TASK run on interstitial O near the interface of amorphous HfO2 on amorphous Al2O3, 1.5 Å into the amorphous Al2O3 from interface 1, bonded to 2 O at charge +2, bonded to 2 Al + 1 Hf at charge -2 (remark: one site in one model; not converged with the cell's size; the same calculation in HSE06 missed its lab check) finished: thermodynamic charge-state transition energy (0/-2) measured from the valence band top of amorphous HfO2 = 1.19 eV
TASK run on oxygen vacancy (V_O) close to the interface between amorphous HfO2 and amorphous SiO2, in the amorphous HfO2, 2.0 Å away from interface 1 (remark: one site in one model; a metastable level in HSE06; a nearby site is lower; a lower state of another sort isn't counted; the same calculation in HSE06 missed its lab check) finished: thermodynamic charge-state transition energy (+1/0) measured from the valence band top of amorphous HfO2 = 3.28 eV